{"compound": "tetragonal C2 Ta1 Zr1 (101) surface", "space_group": "P4/nmm", "system": "9.1 Å film", "method": "HSE", "calculated bandgap energy [eV]": 0.00}
{"compound": "monoclinic Al1 Ba2 Zn2 (010) surface", "space_group": "C2/m", "system": "9.9 Å film", "method": "r²SCAN", "electron work function [eV]": 2.49}
{"compound": "Ga2Te5", "space_group": "I4/m", "system": "(101) surface, 20.6 Å film", "method": "r²SCAN", "E_vac − E_CBM [eV]": 4.28}
{"compound": "rhombohedral Sb1 Si1 Te3", "space_group": "R-3", "system": "nanosheet, 1 layer", "method": "r2SCAN+D3(BJ)", "E_vac − E_CBM [eV]": 3.77}